First-principles data

Compound, Symmetry, System, Method, Calculated energy band gap [eV]
ordered Mg0.625Zn0.375S0.125Se0.875, #160, lattice fixed to that of Cd5Zn3SSe7, mBJ, 2.88
Sn2CS, #194, -, LAK, 0.00